DFT results

| Compound | Symmetry | System | Functional | Remark | Electron band mass [m0] |
|---|---|---|---|---|---|
| NbLaBa2O6 | No. 12 | - | MGGAC | - | 0.82 |
| ZnK4AsP | No. 160 | - | r²SCAN | - | 0.28 |
| 3R-Lu2CCl2 | - | at 1 GPa | r2SCAN+D4 | - | 0.50 |
| TiSn2O4 | No. 135 | - | r²SCAN | - | 1.36 |
| FrAgSnCl2F4 | C2 | - | PBEsol | - | 0.62 |
| GaCuSi2O6 | No. 146 | - | rSCAN | - | 0.37 |
| calcium ferrite-type CaAl2O4 | Pnma | at 16 GPa | r²SCAN | - | 0.83 |
| In2Pb3O6 | No. 139 | - | vdW-DF-cx | doubtful | 0.52 |
| GaInCaTe4 | No. 82 | - | r²SCAN | - | 0.26 |
| Al2PSb | No. 122 | ε_[100] = -1.6%, uniaxial | MS1 | - | 0.35 |
| GeSiO4 | No. 43 | uniaxial ε_[001] = +3%, ε⊥ = 0 | GLLB-SC | - | 0.54 |
| PtSnO4 | No. 109 | - | r²SCAN | - | 0.46 |
| Nb2Co2SiGe | P-4m2 | -2.4% uniaxial strain along [001] | MS-PBEl | - | 0.22 |
| GaB3N4 | No. 44 | - | LDA | - | 0.56 |
| CoI3 | No. 12 | ε_[010] = -1.6%, uniaxial | LDA | doubtful | 0.96 |
| HfSiC2 | No. 186 | - | LDA | - | 0.47 |